DFT results

monoclinic Li$_2$Ba$_2$ZrSeS$_4$ (#12) by HSE06 (remark: doubtful: it includes the strain energy of another functional's geometry) → excess enthalpy over a mechanical mixture of C2/m Li$_2$Ba$_2$ZrS$_5$ and C2/m Li$_2$Ba$_2$ZrSe$_5$ 4.252 meV per atom